r²SCAN+rVV10 run on C14H10O10 in P-1 finished: mean atoms-in-molecules (AIM) basin volume for C = 8.1 Å^3, mean atoms-in-molecules (AIM) basin volume for H = 2.6 Å^3, mean atoms-in-molecules (AIM) basin volume for O = 15.6 Å^3
r²SCAN+U+rVV10 run on VSnInBr6 in P312, #149 finished: magnetic moment per atom = 0.0 Bohr magnetons per atom
hybrid DFT (HSE06) run on SrTeO4 in C2/c, #15 finished: theoretical VBM–CBM gap = 3.4 eV
DFT (r2SCAN) run on ZnCu2La8 in C2/m, #12 finished: La–Cu nearest-neighbor distance = 2.84 Å, La–Zn nearest-neighbor distance = 3.19 Å
DFT (r2SCAN) run on BaGe6 in Cmcm finished: lightness (L*) = 78, a* = -1, yellowness (b*) = -4, C*ab = 4
r²SCAN+U run on MoP4O12 in P-1, #2 finished: max. atomic-sphere spin moment ms = 1.12 μ_B
r²SCAN+rVV10 run on Nb3CoTe8 in P-6m2, #187 finished: magnitude of the Co spin magnetic moment with spin-orbit coupling = 0.24 μ_B, magnitude of the Nb spin magnetic moment with spin-orbit coupling = 0.55 μ_B, spin contribution to the total magnetic moment with SOC = 1.03 μB per formula unit
DFT (r2SCAN) run on RuCaBO5 in C2/c, #15 finished: Vzz at the Ca nucleus = 6.24 ×10²¹ V/m², asymmetry parameter η of the Ca EFG tensor = 0.49, Ca quadrupolar coupling constant CQ (absolute value) = 6.16 MHz, highest nuclear quadrupole resonance frequency of calcium = 1.29 MHz, Vzz at the Ru nucleus = -9.31 ×10²¹ V/m², asymmetry parameter η of the Ru EFG tensor = 0.29
r²SCAN+U run on PtNiO4 in I41md, #109 finished: ε2^inter(0.5 eV) = 36, ε2^inter(0.75 eV) = 21, ε2^inter(1 eV) = 17, ε2^inter(1.25 eV) = 12, ε2^inter(1.5 eV) = 9.2, ε2^inter(2 eV) = 4.9
DFT (r2SCAN) run on Pa3N4Se in P4/mmm finished: density of states at the Fermi level = 0.19 per eV per atom
DFT (r2SCAN) run on TiPt6Cu5 in Cmmm finished: ε2^inter(0.5 eV) = 77, ε2^inter(0.75 eV) = 51, ε2^inter(1 eV) = 41, ε2^inter(1.25 eV) = 34, ε2^inter(1.5 eV) = 33, ε2^inter(2 eV) = 27
DFT (r2SCAN) run on In4La3Ca in P4/mmm, #123 finished: shear elastic modulus = 20.7 GPa, elastic modulus = 54.1 GPa, ν = 0.31, crystal density = 6.29 g/cm3, K = 47.4 GPa, universal anisotropy index A^U = 4.0